amorphous HfO₂ with 6.7 OH/nm², reaction C3H4F3S* + H* → CF3C2H4SH at a full inhibitor layer of CF3C2H4SH (bound by CF3C2H4SH + OH* → C3H4SF3* + H2O; 3.3 per nm²), supercell area of 1.19 nm² by transition-state theory on optB88-vdW//r2SCAN+rVV10 (remark: r2SCAN+rVV10 missed its lab check on layers' densities and losses; no saddle was found; one patch of a glass that a learned potential made; the loss may only thin the layer) => log₁₀ of the net reaction rate per surface site (s⁻¹) at 150 °C, side reactions ignored -8.4, log₁₀ of the net reaction rate per surface site (s⁻¹) at 250 °C, side reactions ignored -3.2, log₁₀ of the net reaction rate per surface site (s⁻¹) at 350 °C, side reactions ignored 0.3, log₁₀ of the net reaction rate per surface site (s⁻¹) at 450 °C, side reactions ignored 2.7
TiN(111), with a full layer of O in the places of the next N, and H on one O in three, carrying the product of Ru(chd)(CO)3 → Ru(chd)(CO)2* + CO, reaction Ru(chd)(CO)2* + H2 → Ru(chd)(CO)(H2)* + CO, 0.93 nm² cell by RPBE//r2SCAN+rVV10 (remark: not checked against measurements; the ligand could probably leave far faster unaided; the saddle may be that of another motion) => reaction barrier from the adsorbed state 1.70 eV, transition-state energy relative to the separated reactants 1.70 eV, max ΔE‡ from a minimum on the path 2.06 eV
amorphous Al₂O₃ with 7.2 OH per nm² after the reaction O-H* + CoCp2 → O-Co(C₅H₅)* + CpH, H2 adsorbed, supercell area of 1.11 nm² by HSE06-D3(BJ)//r2SCAN+rVV10 (remark: not checked against measurements; includes a rearrangement of the surface; its electronic state is in doubt; one patch of a glass that a learned potential made; the precursor's own reaction is doubtful; the slab has a lower form) => molecular ΔE_ads (negative for binding) 0.00 eV
clean (111) facet of Cu, reaction [C6H12BO2]* + HfCl4 → Cl* + [C6H12BO2]HfCl3* at a full inhibitor layer of pinacolborane (bound by HBpin → BC6H12O2* + ½ H2; 2.7 per nm²), supercell area of 1.48 nm² by r2SCAN+rVV10 => r‡(Hf–O) for the reacting atoms 2.23 angstrom, r‡(Hf–Cl) for the reacting atoms 3.06 angstrom, r‡(Cl–Cu) for the reacting atoms 2.56 angstrom
clean (0001) facet of Co, reaction Hf(NMe2)4 → C8H23HfN4* + H* (by C-H scission; Hf(NMe2)4 = tetrakis(dimethylamido)hafnium) at a full inhibitor layer of butylphosphonic acid (bound by BuPO3H2 → PC4H10O3* + ½ H2; 5.4 per nm²), supercell area of 1.47 nm² by optB88-vdW//r2SCAN+rVV10 (remark: not checked against measurements; a surface atom is drawn up, over an unknown barrier; from a constrained structure, not a true saddle) => transition-state energy relative to the separated reactants 5.93 eV, reaction barrier from the adsorbed state 6.70 eV
clean (0001) facet of Ru, reaction Hf(NEtMe)4 → Hf(NEtMe)3* + NEtMe* (Hf(NEtMe)4 = tetrakis(ethylmethylamido)hafnium) at a full inhibitor layer of pyridine (bound by pyridine → pyridine*; 2.5 per nm²), supercell area of 1.57 nm² by rev-vdW-DF2//r2SCAN+rVV10 (remark: not checked against measurements; an unconfirmed saddle; the inhibitors move aside, over an unknown barrier) => reaction barrier from the adsorbed state 1.43 eV
methylated a-SiO₂ representing SiOCH, with surface densities of 2.8 nm⁻² for Si-CH₃ and 1.4 nm⁻² for OH, reaction [C7H17NO2Si]H* + Ru(EtCp)2 → [C7H17NO2Si]Ru(EtCp)* + EtCpH (Ru(EtCp)2 = bis(ethylcyclopentadienyl)ruthenium) at a full inhibitor layer of (3-aminopropyl)triethoxysilane (bound by APTES + H* → SiC7H18NO2* + C2H6O; 0.7 per nm²), supercell area of 1.45 nm² by r2SCAN+rVV10 (remark: not checked against measurements; one patch of a glass that a learned potential made; the slab may have a lower form) => ΔE_r for forming the adsorbed products from the non-interacting reactants 1.23 eV
wurtzite CoO(0001) with 5.7 bridging OH per nm² (a model of cobalt's native oxide), MoO2Cl2 adsorbed on a full inhibitor layer of butylphosphonic acid (bound by BuPO3H2 → PC4H10O3* + H*; 2.8 per nm²), less one molecule per cell,, 1.40 nm² cell by r2SCAN+rVV10 => closest approach of the molecule's Mo to any surface O atom 2.10 angstrom, closest approach of the molecule's O to any surface Co atom 1.87 angstrom, elevation of the precursor's Mo above the highest non-hydrogen atom of the undisturbed layer -3.7 angstrom, net QTAIM (Bader) charge of the adsorbed species -0.32 e
product state of O-H* + RuCp2 → O-Ru(C₅H₅)* + CpH on amorphous Ta₂O₅ with 4.7 OH per nm², reaction Ru(C5H5)* + H2 → RuH* + CpH, supercell area of 1.27 nm² by r2SCAN+rVV10 (remark: not checked against measurements; one patch of a glass that a learned potential made; the reference surface relaxed to a lower form; the slab has a lower form) => E(separated products) − E(separated reactants) 2.54 eV
clean (110) facet of W, reaction Hf(NMe2)4 → Hf(NMe2)3* + NMe2* (Hf(NMe2)4 = tetrakis(dimethylamido)hafnium) at a full inhibitor layer of 1-hexene (bound by BuCHCH2 → C6H11* + ½ H2; 3.4 per nm²), supercell area of 1.48 nm² by r2SCAN+rVV10 (remark: not checked against measurements; from a constrained structure, not a true saddle) => transition-state energy relative to the separated reactants 3.00 eV, reaction barrier from the adsorbed state 3.88 eV, shift of the transition-state energy by the inhibitor, inhibited less uninhibited surface, each at its best site 6.58 eV
silicon (100)-(2×1) surface in which every dimer carries one NH₂ group and one hydrogen atom (NH₂ always on the same side of the row), reaction N-H* + RuCp2 → N-Ru(C5H5)* + CpH (RuCp2 = bis(cyclopentadienyl)ruthenium), supercell area of 1.18 nm² by ωB97M-V//r2SCAN+rVV10 (remark: not checked against measurements) => ΔE_r for forming the adsorbed products from the non-interacting reactants 1.32 eV, E(separated products) − E(separated reactants) 2.65 eV, overall energy change from isolated reactants to isolated products (with annealing of the surface) 1.88 eV, byproduct desorption energy, E_des 1.33 eV
clean (110) facet of Mo, reaction MoF6 → MoF5* + F* at a full inhibitor layer of pyridine (bound by pyridine → C5H4N* + ½ H2; 4.6 per nm²), surface cell area 1.54 nm², p = 10 Pa by transition-state theory on rev-vdW-DF2//r2SCAN+rVV10 (remark: not checked against measurements; each molecule is taken to wait as the bound ion; from a constrained structure, not a true saddle; the adsorbed precursor is ionized, so this holds only at about one per cell; the top may be a constrained point on the way into the layer; with estimated vibrations) => base-10 logarithm of the unimolecular rate constant from the adsorbed state in s⁻¹ at 400 °C 1.1
distorted cubic TaN(100), bare, reaction Ru(EtCp)2 → C14H17Ru* + H* (by C-H scission, on the surface's metal atoms; Ru(EtCp)2 = bis(ethylcyclopentadienyl)ruthenium), surface cell area 1.54 nm², p = 10 Pa by transition-state theory on r2SCAN+rVV10 (remark: this method missed its lab check on sticking probabilities; a higher saddle may lie on the way; a structure isn't fully relaxed; the ideal slab's distortion is peculiar to this cell; with estimated vibrations) => log₁₀ of the net reaction rate per surface site (s⁻¹) at 150 °C, side reactions ignored 0.6, log₁₀ of the net reaction rate per surface site (s⁻¹) at 250 °C, side reactions ignored 0.3, log₁₀ of the net reaction rate per surface site (s⁻¹) at 350 °C, side reactions ignored -0.1, log₁₀ of the net reaction rate per surface site (s⁻¹) at 450 °C, side reactions ignored -0.4
bare Cu(111) versus amorphous Al2O3 with 7.2 F per nm², initial uptake of tetrakis(tert-butoxo)hafnium with no inhibitor, precursor at 10 Pa by transition-state theory on rev-vdW-DF2//r2SCAN+rVV10 (no better than guessing on published processes) (remark: this method missed its lab check on sticking probabilities; first steps on ideal surfaces, not a film's selectivity; one patch of a glass that a learned potential made; the slab has a lower form; this approach missed its lab check on selectivity; uptake on fluorinated Al2O3 may be too high) => log₁₀ of the Cu(111)-to-fluorinated Al₂O₃ uptake rate ratio at 150 °C -5.1
clean NiAl(110), reaction [C4H9S]* + MoO2Cl2 → Cl* + [C4H9S]MoO2Cl at a full inhibitor layer of butanethiol (bound by BuSH → C4H9S* + ½ H2; 6.5 per nm²), supercell area of 0.92 nm² by rev-vdW-DF2//r2SCAN+rVV10 (remark: not checked against measurements) => E(separated products) − E(separated reactants) 0.23 eV
a-Si₃N₄ slab terminated by NH₂ (4.3 nm⁻²) and NH (4.3 nm⁻²), reaction N-H* + Hf(NMe2)4 → N-Hf(NMe2)3* + HNMe2 (Hf(NMe2)4 = tetrakis(dimethylamido)hafnium) at a full inhibitor layer of phenol (bound by phenol → C6H5O* + H*; 1.7 per nm²), surface cell area 1.16 nm², p = 10 Pa by transition-state theory on r2SCAN+rVV10 (remark: not checked against measurements; its edge-sharing tetrahedra may be unusually reactive; one patch of a glass that a learned potential made; the slab has a lower form; with estimated vibrations) => E_a(from adsorbed state, 250 °C) in the Arrhenius rate law 0.76 eV, log10 of the first-order pre-exponential factor for reaction of the adsorbed species in s⁻¹ at 250 °C 10.5, base-10 logarithm of the unimolecular rate constant from the adsorbed state in s⁻¹ at 250 °C 3.2, log10 of the reverse rate constant in s⁻¹ at 250 °C 10.7, log10 of the reactive uptake coefficient at 250 °C -6.1